First-principles data

[HSE06 (relaxed in HSE06)] pair of H atoms in an O vacancy of amorphous InGaZnO4 (cooling rate 3 K/ps), site mean (remark: a learned potential made the glass; not checked against measurements; the RPA puts such levels lower in energy): transition level ε(0/+2) measured down from the CBM = -0.48 eV, position of the +2/0 charge-state transition below the conduction band bottom, once each charge state has taken any downhill hop = -0.42 eV